Simulation summary

DFT (PBEsol) run on (1 0 0) Au8Ga3Sn2 surface (C2/m), 20.0 Å slab finished: surface energy per unit area = 0.79 J m-2
optB88-vdW run on Ta2PdSe6 (C2/m), Cl substituting for Se (site 3 of 3), 1 in 30 finished: electronic density of states near the Fermi level (within about 0.4 eV) = 0.186 states/eV per atom
DFT (PBEsol) run on (10-10) Co4TaW surface (P-3m1), 12.1 Å slab finished: electronic density of states near the Fermi level (within about 0.2 eV) = 1.410 states/eV per atom
hybrid DFT (HSE06) run on (0 1 0) Pb2S3Sn surface (Pmmn), 12.4 Å slab finished: calculated band gap = 1.19 eV
HSEsol run on (0 0 1) MgSnSr surface (Pnma), 17.5 Å slab finished: calculated band gap = 0.31 eV
r2SCAN+rVV10 run on C2Cr3Mo2 (C2/m) finished: formation enthalpy = 0.00 eV atom⁻¹
hybrid DFT (HSE06) run on Ti3SiO8 (P2/m), Bi substituting for Si, 1 in 4 finished: calculated widest band gap in the vicinity of the Fermi level = 1.149 eV, calculated electronic gap between occupied and empty levels = 0.923 eV, total magnetization of the cell = 1 μ_B, largest local spin magnetic moment μ_spin = 0.171 μ_B
DFT (r2SCAN) run on (1 0 0) As4Cd2GeSn surface (I-4), 9.0 Å slab finished: valence band maximum below the vacuum level = 4.95 eV
PET-OMAD-S (machine-learned potential) run on Ag3CuIn3 (P6_3/mmc) finished: frequency of the lowest Γ-point optical mode (negative values denote imaginary frequencies) = -26.00 cm⁻¹
DFT (PBEsol) run on (11-20) Pb3Se5Sn2 surface (R-3m), 8.5 Å slab finished: electron affinity χ = 3.78 eV
HISS run on Nb5Mn4Ru (P4/mmm), (110) surface, 8.6 Å film (remark: doubtful: the cells may be in different spin or electronic states, so their differences needn't come from the stated change) finished: work function = 4.72 eV
HLE17 run on Mo2STe3 (C2/m), isolated sheet, thickness 1 layer finished: calculated band gap = 1.01 eV
SevenNet-l3i5 (machine-learned potential) run on CuF6Ge (P-1), neutral F monovacancy (VF) (site 2 of 3), 32 atoms per supercell, pure elements as reference finished: defect formation energy = 2.81 eV
DFT (r2SCAN) run on As3GeLiSi (Cc) finished: formation enthalpy = -0.24 eV atom⁻¹
DFT (PBEsol) run on hexagonal Gd2O3 (P-3m1), C-on-O substitution (CO) (6-fold site), on 1 of 18 sublattice sites finished: unit-cell parameter a = 3.720 Å, c-axis lattice parameter = 5.869 Å, ⟨dNN⟩ (dopant site, 6-fold coordination) = 2.647 Å, change in average atomic volume = 1.375 %
DFT (r2SCAN) run on Co2NbRu4Ta (Pmm2), neutral Ru monovacancy (VRu) (site 3 of 4), 32 atoms per supercell, pure elements as reference finished: defect formation energy = 2.43 eV
r2SCAN+D3(BJ)-ATM run on GaAl2As2Sb (Imm2), (010) surface, 18.5 Å film finished: valence band maximum below the vacuum level = 4.93 eV
DFT (PBEsol) run on Se3SiTl2 (P-1) finished: calculated widest band gap in the vicinity of the Fermi level = 1.276 eV, calculated electronic gap between occupied and empty levels = 1.276 eV [experiment: Se3SiTl2 (phase not stated): band gap 2.1 eV]
PET-MAD-S 1.6 (machine-learned potential) run on ZrCo3B2 (R-3m), Hf substituting for Zr (site 1 of 2), 1 in 6 finished: substitutional energy = -0.07 eV
hybrid DFT (HSE06) run on (1 1 0) La8Zn surface (I4/mmm), 15.1 Å slab (remark: doubtful) finished: electronic density of states near the Fermi level (within about 0.2 eV) = 1.050 states/eV per atom
r2SCAN+rVV10 run on (0001) Co3Ni3V surface (P6_3/m), 10.0 Å slab (remark: doubtful) finished: electronic density of states near the Fermi level (within about 0.2 eV) = 0.775 states/eV per atom, spin polarisation in the vicinity of the Fermi level = -51.78 %, largest local spin magnetic moment μ_spin = 1.977 μ_B
hybrid DFT (HSE06) run on (0 0 1) Co8Ga surface (I4/mmm), 3.5 Å slab (remark: doubtful: it includes the strain energy of another functional's geometry) finished: surface energy per unit area = 1.75 J m-2
DFT (PBEsol) run on Ni2AlSi2Ge (P21) finished: formation enthalpy = -0.46 eV atom⁻¹
hybrid DFT (HSE06) run on As5Ga4In4P3 (Pm), Bi-on-As substitution (BiAs) (site 3 of 5), on 1 of 10 sublattice sites finished: calculated widest band gap in the vicinity of the Fermi level = 0.666 eV, calculated electronic gap between occupied and empty levels = 0.666 eV
DFT (PBEsol) run on (0 1 0) Ni3O6Tl surface (C2/m), 12.7 Å slab finished: mean nearest-neighbour distance = 1.931 Å, film thickness measured between the outermost atomic centers = 11.12 Å, shortest interatomic contact = 1.760 Å
optB86b-vdW run on B2 AlIr, Ti-on-Al substitution (TiAl), on 1 of 16 sublattice sites finished: substitutional energy = 0.21 eV
DFT (PBEsol) run on VPt7 (I4/mmm), (100) surface, 5.8 Å film finished: work function = 5.52 eV
SOGGA11 run on Pd7Pt3 (P-1) finished: electronic density of states near the Fermi level (within about 0.4 eV) = 1.674 states/eV per atom
DFT (LDA) run on (0001) Ge2Hf surface (P6_222), 7.0 Å slab (remark: doubtful: it includes the strain energy of another functional's geometry) finished: surface energy per unit area = 1.83 J m-2
PET-MAD-S 1.6+D3(BJ) (machine-learned potential) run on β-ITe, isolated sheet, thickness of 2 layers finished: cleavage energy Ecl = 0.24 J m-2
DFT (LDA) run on Cd4HgSeTe4 (Cm), neutral Hg-on-Cd antisite (HgCd) (next to 4 Te), 30 atoms per supercell, pure elements as reference (remark: doubtful: it includes the strain energy of another functional's geometry) finished: defect formation energy = 0.46 eV
DFT (r2SCAN) run on CaCo4LaP4 (P4/mmm) finished: unit-cell parameter a = 3.834 Å, c-axis lattice parameter = 10.21 Å